TM run on fluorite-type In2Pt, Pd_{In}, 1 in 16 (remark: doubtful: it includes the strain energy of another functional's geometry) finished: substitution energy = 0.6 eV
SG4 run on orthorhombic barium titanate, Lu_{Ba}, 1 in 8 finished: substitution energy = 0.3 eV
DFT-PBEsol run on CaFH2Rb [No. 123], Cs_{Rb}, 1 in 6 finished: substitution energy = -0.1 eV
DFT-PBEsol run on Ba2AuCu3As4 [C222], Sn substituting for As (site 1 of 3), 1 in 12 finished: substitution energy = 0.4 eV
mBEEF run on BaO8TiV2 [No. 164], S_{O} (1-fold site), 1 in 24 (remark: doubtful: it includes the strain energy of another functional's geometry) finished: substitution energy = 2.5 eV
GAM run on BaF5ISn2 [No. 51], S_{F} (site 3 of 3), 1 in 20 (remark: doubtful: it includes the strain energy of another functional's geometry) finished: substitution energy = 5.1 eV
DFT-PBEsol run on BaCuSn [No. 194], Au_{Cu}, 1 in 8 finished: substitution energy = -1.0 eV
DFT (LDA) run on FeIrV6 [No. 200], Mn_{Fe}, 1 in 4 (remark: doubtful: it includes the strain energy of another functional's geometry) finished: substitution energy = 0.3 eV
r2SCAN+SOC run on In2Mg6Pt [No. 157], Cd_{In}, 1 in 12 (remark: doubtful: it includes the strain energy of another functional's geometry) finished: substitution energy = 0.2 eV
DFT-HSE06 run on D022 TaAl3 [I4/mmm], Li substituting for Ta, 1 in 9 finished: substitution energy = 1.5 eV
SevenNet-0 (machine-learned potential) run on SbTa2Ti [No. 131], Mo_{Ti}, 1 in 8 finished: substitution energy = 0.5 eV
r2SCAN+D4 run on Cu4LaP3 [No. 123], C_{P} (4-fold site), 1 in 12 finished: substitution energy = 3.3 eV
DFT-HSE06 run on TiNbSi2As2 [P4mm], Mn substituting for Ti, 1 in 4 (remark: doubtful) finished: substitution energy = 2.7 eV
DFT-HSE06 run on Zr6AuSn [Pm-3], Cd substituting for Sn, 1 in 4 finished: substitution energy = 1.5 eV
MS-B86bl run on Al5Ba5In [No. 187], Sn_{Al} (4-fold site), 1 in 15 (remark: doubtful: it includes the strain energy of another functional's geometry) finished: substitution energy = -0.6 eV
optPBE-vdW run on Ga6Rh4Y [No. 187], Au_{Rh} (10-fold site), 1 in 12 (remark: doubtful: it includes the strain energy of another functional's geometry) finished: substitution energy = 0.7 eV
rev-vdW-DF2 run on IrIn6 [P4/mmm], Cd substituting for In (site 1 of 3), 1 in 24 (remark: doubtful: it includes the strain energy of another functional's geometry) finished: substitution energy = 0.0 eV
SevenNet-0 (machine-learned potential) run on RhPd2 [I4/mmm], Ru substituting for Rh, 1 in 9 finished: substitution energy = 0.2 eV
PET-OMat-S (machine-learned potential) run on Ag7Pd2 [No. 162], Au_{Ag} (next to 10 Ag and 2 Pd), 1 in 21 finished: substitution energy = -0.2 eV
DFT-HSE06 run on TiNiSi-type LaPdSn, Ba_{La}, 1 in 8 finished: substitution energy = 1.2 eV
MACE-MPA-0 (machine-learned potential) run on AgBa2Zn7 [No. 115], Au_{Zn} (site 3 of 5), 1 in 28 finished: substitution energy = -0.8 eV
DFT-r2SCAN run on ordered Mg0.125Cd0.875S [No. 156], Ag_{Cd} (site 2 of 3), 1 in 14 finished: substitution energy = 2.3 eV
r2SCAN+rVV10 run on AlTa3 [No. 223], Zr_{Ta}, 1 in 24 (remark: doubtful: it includes the strain energy of another functional's geometry) finished: substitution energy = 0.2 eV
DFT-PBEsol run on tantalum (Ta) [No. 229], Cr_{Ta}, 1 in 32 finished: substitution energy = 0.4 eV